## monoclinic hafnium oxide (P21/c, No. 14), Y_{Hf}–W_{Hf} complex, most stable geometry for each charge state
hybrid DFT (HSE06) results
remark: the supercell may bias an open shell's anisotropy; not checked against measurements
algebraically smallest eigenvalue of P_ij, the elastic dipole tensor, in the 0 charge state (positive if the crystal expands): 1.8 eV
intermediate principal elastic dipole component, charge 0 (sign convention: positive = expansive): 3.0 eV
maximum eigenvalue of the elastic dipole tensor P_ij for q = 0 (positive = expansive): 3.0 eV

## 4H-silicon carbide (P63mc, No. 186), C_{i}–Ti_{Si} complex, most stable geometry for each charge state
hybrid DFT (HSE06) results
remark: not checked against measurements
algebraically smallest eigenvalue of P_ij, the elastic dipole tensor, in the 0 charge state (positive if the crystal expands): 9.0 eV
intermediate principal elastic dipole component, charge 0 (sign convention: positive = expansive): 20.0 eV
maximum eigenvalue of the elastic dipole tensor P_ij for q = 0 (positive = expansive): 37.1 eV

## α-Al2O3 (R-3c), C on O's site next to N on O's site, in its lowest form at each charge
DD-r²SCAN results
remark: not checked against measurements
P_min (q = -1, E_F at VBM), lowest principal value of the elastic dipole tensor P_ij (P > 0 for expansion): -3.4 eV
P_2 (principal elastic dipole components ordered P_1 ≤ P_2 ≤ P_3, positive = expansive), q = -1, E_F = E_VBM: 19.5 eV
largest principal value of the elastic dipole tensor in charge state -1 with the Fermi level at the VBM (positive for lattice expansion): 23.8 eV